ordered HfGa0.75Al0.25 (Pmm2, #25) | DFT (r2SCAN) | plasma frequency: 4.29 eV | rms Fermi velocity: 5.27 ×10⁵ m/s | resistivity times mean free path: 14.4 ×10⁻¹⁶ Ω m² | lowest plasma frequency: 3.15 eV | highest plasma frequency: 5.73 eV | resistivity times mean free path along best axis: 7.66 ×10⁻¹⁶ Ω m²
Rb3Cu2HgF9 (P-3m1, #164) | DFT (r2SCAN) | states at Fermi level with spin-orbit coupling: 0.13 per eV per atom
Ba3Ag2Zn2P4 (P-3m1, #164) | r2SCAN+rVV10 | states at the Fermi level per eV per atom of its element (Ba 5d): 0.014 | states at the Fermi level per eV per atom of its element (Ag 4d): 0.016 | states at the Fermi level per eV per atom of its element (Zn 3d): 0.00 | states at the Fermi level per eV per atom of its element (P 3p): 0.036
PbCl4 (C2/c, #15) | r2SCAN+rVV10 | energy of formation: -0.85 eV per atom
Bi2HfF11 (Ibam, #72) | DFT (r2SCAN) | resistivity times mean free path along worst axis: 916 ×10⁻¹⁶ Ω m²
Ba3Cu4Sb4 (C2/m) | r2SCAN+rVV10 | shear modulus: 32.0 GPa | Young's modulus: 80.3 GPa | Poisson ratio: 0.26 | density: 6.62 g/cm³ | hydrostatic bulk modulus: 53.9 GPa | universal anisotropy index: 0.12
Pb3TeO4I2 (Amm2, #38) | r2SCAN + SOC | valence spin splitting: 3 meV | conduction spin splitting: 150 meV | conduction spin splitting coefficient α: 1.4 eV Å
ThReB4 (Cmmm, #65) | DFT (r2SCAN) | mean interband ε2 from 800 to 2500 nm: 19
Gd3AlCrS7 (P1, #1) | DFT (r2SCAN) | elastic constant (C44): 38.0 GPa | elastic constant (C55): 35.5 GPa | elastic constant (C66): 35.7 GPa | elastic constant (C14): -0.6 GPa | elastic constant (C15): 4.6 GPa | elastic constant (C16): 2.9 GPa
Mo2MnGaN (P4/mmm, #123) | DFT (r2SCAN) | states at the Fermi level per eV per atom of its element (Mo 4d): 0.89 | states at the Fermi level per eV per atom of its element (Mn 3d): 0.46 | states at the Fermi level per eV per atom of its element (Ga 4s): 0.018 | states at the Fermi level per eV per atom of its element (Ga 4p): 0.16 | states at the Fermi level per eV per atom of its element (N 2p): 0.048
Y2Mo3O12 (C2/c, #15) | DFT (r2SCAN) | electrons per atom (filled shells, Y 4d): 1.1 | band centre from the valence band top (filled shells, Y 4d): -2.91 eV | electrons per atom (filled shells, Mo 4d): 3.4 | band centre from the valence band top (filled shells, Mo 4d): -3.86 eV | electrons per atom (filled shells, O 2p): 4.8 | band centre from the valence band top (filled shells, O 2p): -2.08 eV
BiIn2Te4 (P4/nnc, #126) | r2SCAN+rVV10 | elastic constant (C11): 37.5 GPa | elastic constant (C12): 5.1 GPa | elastic constant (C13): 8.9 GPa | elastic constant (C33): 56.3 GPa | elastic constant (C44): 12.0 GPa | elastic constant (C66): 12.2 GPa